Computed values

With SCAN, we obtain for neutral antisite magnesium on the vanadium sublattice (Mg$_{\mathrm{V}}$) in monoclinic V$_2$MgO$_6$ in C2/m (27-atom supercell, elemental reference states) (remark: doubtful: it includes the strain energy of another functional's geometry) an energy of formation of 4.96 eV. With DFT (PBEsol), we obtain for the (010) orthorhombic ZrHfO$_4$ surface in Pmmn (thickness t = 5.4 Å) a VBM depth below vacuum of 4.73 eV. With revPBE, we obtain for the (010) monoclinic SnCu$_2$Ag surface in P2$_1$/m (thickness t = 6.7 Å) a γ$_{surf}$ of 0.80 J/m^2. Calculations on a two-dimensional structure of monoclinic Sn$_2$GeSe$_6$ in C2/m (layer number N = 1) with PET-OMat-S+D3(BJ) (machine-learned potential) yield an energy of cleavage of 0.37 J/m^2. Calculations on a neutral tantalum vacancy (V$_{\mathrm{Ta}}$) in tetragonal Ru$_6$NbTa in P4/mmm (32-atom supercell, elemental reference states) with MS2 (remark: doubtful: it includes the strain energy of another functional's geometry) yield an energy of formation of 5.03 eV. Calculations on antimony substituting for tin (Sb$_{\mathrm{Sn}}$) (site 1 of 3) in trigonal SnSiC$_2$ in P3m1 (site fraction 1/9) with mBJ yield a calculated largest eigenvalue gap in the neighborhood of the Fermi level of 1.650 eV and a calculated HOMO-LUMO energy gap ΔE$_{HL}$ of 0.000 eV. Calculations on the (11$\bar{2}$0) NiAs-type CrSb surface in P6$_3$/mmc (thickness t = 8.0 Å) with DFT (PBEsol) yield a DOS near E$_F$ (about ±0.4 eV) of 0.637 states/eV per atom, a spin polarization near the Fermi level of 41.42 % and a maximum local spin moment of 3.378 μB. With PET-OMat-S (machine-learned potential), we obtain for Cl substituting for S in a sheet of TiSSe (1 in 12) a substitution energy of -0.87 eV. With MACE-MPA-0 (machine-learned potential), we obtain for orthorhombic PdPt$_3$Si$_4$ in Pmc2$_1$ an incompressibility of 178 GPa. With DFT (PBEsol), we obtain for trigonal Sn$_2$AgPd$_2$ in P3m1 a lowest zone-centre optic mode frequency (negative when imaginary) of 78.51 1/cm. Calculations on the (010) monoclinic GeSiO$_4$ surface in Pc (thickness t = 5.1 Å) with PBE+D3 yield a calculated E$_g$ of 4.08 eV. With DFT (PBEsol), we obtain for orthorhombic NiPdGe$_2$ in Pmn2$_1$ a mean atomic volume of 14.6 Å³ per atom. Calculations on ZrSeTe in P-3m1 with DFT-LDA yield an enthalpy of formation of -1.17 eV per atom. Calculations on neutral antisite iron on the sulfur sublattice (Fe$_{\mathrm{S}}$) in szomolnokite (H$_2$FeSO$_5$) (36-site supercell) with DFT (PBEsol) (remark: not the ground state; doubtful) yield a maximum local spin moment of 3.572 μB. With DFT (PBE), we obtain for Ti4FeCo3 in Im-3m a mean atomic volume of 13.2 Å³ per atom. Calculations on orthorhombic Na$_2$SeO$_4$ in Fddd with mBJ yield an electron effective mass of 0.95 m_0. Calculations on orthorhombic MnNbP in Pnma with SevenNet-0 (machine-learned potential) yield a mean atomic volume of 13.2 Å³ per atom. With r2SCAN+D3(BJ), we obtain for neutral antisite bromine on the platinum sublattice (Br$_{\mathrm{Pt}}$) in trigonal PtPBr in P3m1 (27-site supercell) (remark: doubtful: the average over energy may be far from the value at the Fermi level itself, and can even change the other way) a DOS near E$_F$ (about ±0.4 eV) of 0.136 states/eV per atom. With HSE06 hybrid DFT, we obtain for a two-dimensional structure of 2H-WSSe (thickness of 4 layers) (remark: doubtful: the run may have ended in a false, metastable or unconverged electronic or spin state) an electron affinity (EA) of 4.17 eV. Calculations on the (101) tetragonal CoTa$_2$ surface in I4/mcm (thickness t = 5.8 Å) with revPBE (remark: doubtful: it includes the strain energy of another functional's geometry) yield a γ$_{surf}$ of 2.93 J/m^2. Calculations on the (111) surface of NiSi2 in Fm-3m (12.6 Å film) with DFT (PBE) yield a DOS near E$_F$ (about ±0.2 eV) of 0.320 states/eV per atom. Calculations on the (100) surface of RuRh5 in C2/m (22.7 Å film) with DFT (PBE) yield a DOS near E$_F$ (about ±0.2 eV) of 1.183 states/eV per atom. With DFT-LDA, we obtain for CdI2-type MgCl$_2$ (remark: doubtful: it includes the strain energy of another functional's geometry) an enthalpy of formation of -2.09 eV per atom. When MgCl2 (R-3m) is measured, the formation enthalpy is -641.32 kJ/mol, or -2.2156 eV/atom (298.15 K). With r2SCAN meta-GGA, we obtain for a neutral gallium vacancy (V$_{\mathrm{Ga}}$) (site 2 of 6) in monoclinic Ga$_6$NP$_2$As$_3$ in Cm (36-site supercell) a greatest distance moved by any host atom of 0.368 angstrom.